Formula & Symmetry & System & Method & Remark & Result \\
\hline
Cu2CoCrO4 & C2/m & Cl substituting for O (next to 3 Co and 1 Cu), 1 in 16 & HSE06 & doubtful: it includes the strain energy of another functional's geometry & substitutional energy 3.9 eV \\
tetragonal SrZn4Si3 & P4/mmm, no. 123 & Ba atom occupying a Sr lattice site (Ba_Sr), 1-in-4 replacement & HSE06 & - & mean density of states in a window of roughly ±0.4 eV centred on E_F 0.178 states/eV per atom \\